Simulation summary

With r²SCAN+rVV10, we obtain for Be5PoTe4 in No. 160 an E_form of -0.4 eV/atom.
Calculations on InSn2Te2Se in Imm2 with r²SCAN yield an E_form of -0.3 eV/atom.
With r²SCAN, we obtain for Ni3Cu5Zn5Ga2 in No. 99 an E_form of -0.2 eV/atom.
Calculations on Sr2NbO4 in No. 139 with r²SCAN+rVV10 yield an E_form of -3.1 eV/atom.